| crystal | space group | case | functional | remark | result |
|---|---|---|---|---|---|
| CoAg2Cu | #8 | zinc-on-copper substitution, 1 out of 9 | r²SCAN | - | lattice parameter a 4.764 Å; b-axis length 2.737 Å; unit-cell parameter c 9.097 Å; avg. dopant–NN distance (12 neighbors) 2.720 Å; ΔV_atom/V_atom 0.975 % |
| MgBiS2Br | - | (100) slab, thickness t ≈ 13 Å (ordered-cell indices) | HSE | - | ionisation energy 5.65 eV |
| CdSb6S8I4 | P-1 | - | GGA-PBEsol | doubtful: this method may have relaxed the cell to another structure than the given one | lattice parameter a 8.152 Å; b-axis length 8.794 Å; unit-cell parameter c 8.833 Å |
| Ta5W3 | #123 | zirconium-on-tantalum substitution (site 3 of 3), 1 out of 20 | BEEF-vdW | - | energy of substitution 0.69 eV |
| Ca2MnBr6 | #12 | - | HSE | - | net magnetic moment μ 0.56 μ_B/atom |
| ScAlTa2O8 | #65 | (100)-oriented surface, slab thickness = 9.7 Å | GGA-PBEsol | - | ionisation energy 6.15 eV |
| InGaSeTe | #186 | isolated sheet, thickness of 3 layers | HSE06+D3 | - | calculated lowest direct bandgap 1.414 eV |
| Sc3RhAl3Sn2 | #189 | - | r²SCAN | - | V/N 19.4 Å³ per atom |
| HfPdZn4 | #191 | cadmium-on-zinc substitution, 1 out of 24 | PET-OMat-S (machine-learned potential) | - | energy of substitution 0.62 eV |
| Sc2InC | #166 | zinc-on-indium substitution, 1 out of 7 | r²SCAN | - | lattice parameter a 3.343 Å; unit-cell parameter c 22.85 Å; avg. dopant–NN distance (12 neighbors) 3.260 Å; ΔV_atom/V_atom -0.955 % |
| Ti2Sn3S6Se4 | #12 | isolated sheet, layer count 1 | r2SCAN+D3(BJ) | - | cleaving energy 0.31 J/m^2 |
| Ti2GeN | #166 | (11-20)-oriented surface, slab thickness = 9.0 Å | DFT-LDA | - | work function φ 3.41 eV |
| Sr2SeBr2 | #166 | - | rVV10 | - | hole effective mass m_h* harmonically averaged over directions 0.811 m0; isotropic shear modulus μ (Hill approximation) 11.50 GPa; E_VRH 29.43 GPa; elastic stiffness c11 49.10 GPa; elastic stiffness c12 14.50 GPa |
| Ba2SnSiS6 | #5 | - | HSE | - | median optical transition energy 7.508 eV |
| CdZn2STe2 | #119 | - | r2SCAN+D3(BJ)-ATM | - | hole effective mass m_h* harmonically averaged over directions 0.256 m0 |
| RuSn2 | #140 | - | DFT-LDA | - | electronic DOS in a window of about ±0.4 eV centered on the Fermi energy 0.686 states/eV per atom |